1. gaseous MgCp(CF3), name: (cyclopentadienyl)(trifluoromethyl)magnesium: ωB97M-V//ωB97X-D3(BJ) (remark: not checked against measurements) vertical ionization energy 9.41 eV, adiabatic ionization energy 8.91 eV, adiabatic electron affinity EA_ad 0.36 eV, VDE (anion) 1.09 eV
2. hydroxylated wurtzite ZnO(0001), with 5.6 bridging OH per nm², reacted SiH3(NiPr2) (split into C6H16NSi (on O) and H (on Zn)), coverage 0.92 per nm²: r2SCAN on r2SCAN+rVV10 geometries (remark: the slab has an unscreened polarization field; other products may be lower) vacuum-level shift upon adsorption (vs. the adsorbate-free surface) 0.73 eV
3. HfZrO4 (Pc), Al on Zr's site next to F on O's site, polar orthorhombic phase, Hf and Zr in alternate (001) planes, charge -1, spin 1/2, on the O site with 1 Hf and 2 Zr at a mean 2.11 Å, about C1 symmetry, nucleus: O with 2 Zr at 2.11 to 2.31 Å and 2 Hf at 2.13 to 2.18 Å, 2.31 Å from the atom with the most spin: DD-PBE0 on HSE06 geometries ¹⁷O isotropic hyperfine coupling constant -8.46 MHz, axial component of the ¹⁷O hyperfine tensor, (A∥ − A_iso)/2 -6.17 MHz, quadrupolar coupling constant χ of oxygen-17 -1.03 MHz, Voronoi atomic spin population ρ 0.079 electrons
4. aqueous Si–Si hydrolysis of the silicon model cluster SiH2(SiH3)–SiH3, no additional explicit waters, 1 M etchant, direct pathway without adduct formation: ωB97M-V/SMD//B3LYP-D4 (remark: this method missed its lab check) in vacuo electronic energy contribution to the free energy of activation at 25 °C 174.1 kJ/mol, contribution of implicit solvation to the free energy of activation at 25 °C -26.5 kJ/mol, ZPE part of the Gibbs barrier (25 °C) 4.3 kJ/mol, thermal enthalpy term ΔH‡_therm of the Gibbs energy of activation at 25 °C -2.8 kJ/mol, contribution of the entropy of activation to ΔG‡ at 25 °C (−TΔS‡) 27.2 kJ/mol